{"compound": "methylated amorphous SiO2 (a model of SiOCH), with 2.8 Si-CH3 and 1.4 OH per nm²", "system": "reaction C-H* + RuO4 → C-(RuO4·H)*, 1.45 nm² cell", "method": "optB88-vdW//r2SCAN+rVV10", "remark": "r2SCAN+rVV10 missed its lab check on barriers; one patch of a glass that a learned potential made; the slab may have a lower form", "saddle-point energy relative to the isolated reactants [eV]": 0.68}